{"formula": "H/Ge(001)-(2×1)", "case": "reaction GeCl2(g) + H* → GeHCl2* (insertion in a surface bond) at a surface Ge atom, periodic surface cell, 2.56 nm²", "xc": "ωB97M-V//r2SCAN+rVV10 with a CCSD(T) cluster correction", "remark": "not checked against measurements", "activation barrier (from the adsorbed state) [eV]": 1.34, "transition-state energy (relative to the separated reactants) [eV]": 0.67, "reverse barrier [eV]": 1.81, "overall barrier (largest rise from any state to a later one) [eV]": 1.34}
{"formula": "(101)-oriented α-cristobalite SiO2 with 4.9 single surface silanol groups per square nanometer", "case": "etch step (*O)SiF3 + HCl(g) + NH3(g) → *OH + NH3(g) + SiClF3(g) (HCl breaking the last Si-O back bond, with NH3 as the proton's relay; once the site has reacted with 2 HF), supercell cross-section 1.63 nm²", "xc": "RPBE//r2SCAN+rVV10", "remark": "r2SCAN+rVV10 missed its lab check on barriers; a higher saddle may lie on the way; a proton is already shared or passed in the adsorbed state; the saddle covers only a later part of the step", "activation barrier (from the adsorbed state) [eV]": 1.88}